hexagonal Ca2HfIr3 in P6_3/mmc, W substituting for Hf, 25% W-doped / HSE12s / density of states within about 0.4 eV of the Fermi energy: 0.437 states/eV per atom
orthorhombic Pb3Ti2SnO9 in Pmm2, neutral O-site vacancy (site 3 of 6), cell size N_atoms = 30 / r2SCAN / avg. 1NN radial relaxation around the defect (+ outward, − inward): 0.316 Å / largest displacement magnitude among host-lattice atoms: 0.407 Å